First-principles data

TaPt5 (space group C2/m) | r²SCAN (remark: without LO-TO splitting) | highest zone-center phonon: 176 cm⁻¹
AlAsO4 (space group P21) | HSE (remark: without LO-TO splitting) | highest zone-center phonon: 1119 cm⁻¹
WRu2Ga (space group Fm-3m) | GGA-PBEsol (remark: without LO-TO splitting) | highest zone-center phonon: 205 cm⁻¹
HfSSe (space group P3m1), (0001) plane strained biaxially by +2% | PET-OMAD-S+D3(BJ) (machine-learned potential) (remark: without LO-TO splitting) | highest zone-center phonon: 312 cm⁻¹
BeZn3Se2STe (space group Cm) | HSE (remark: without LO-TO splitting) | highest zone-center phonon: 477 cm⁻¹
Mn2AlSi (space group P4/mmm) | PET-OMat-S (machine-learned potential) (remark: without LO-TO splitting) | highest zone-center phonon: 347 cm⁻¹
Cu2HgGeSe2Te2 (space group Fmm2), (010) plane strained biaxially by +1.6% | GGA-PBEsol (remark: without LO-TO splitting) | highest zone-center phonon: 230 cm⁻¹
WMo2Mn (space group F-43m) | MACE-MPA-0 (machine-learned potential) (remark: without LO-TO splitting) | highest zone-center phonon: 226 cm⁻¹
MgNb2Ir3 (space group P4/mmm) | GGA-PBEsol (remark: without LO-TO splitting) | highest zone-center phonon: 316 cm⁻¹
Ga3BN2P2 (space group P-4m2) | GGA-PBEsol (remark: without LO-TO splitting) | highest zone-center phonon: 709 cm⁻¹
titanium dioxide-II (space group Pbcn), sheared by +3.6% between the [001] and [100] axes | r²SCAN (remark: without LO-TO splitting) | highest zone-center phonon: 822 cm⁻¹; vs expt.: unstrained TiO2 (rutile, P42/mnm): highest zone-centre phonon = 826 cm⁻¹ (Raman-active B2g mode)
NiCu3Ag2 (space group P-3m1) | EAM (force field) (remark: without LO-TO splitting) | highest zone-center phonon: 260 cm⁻¹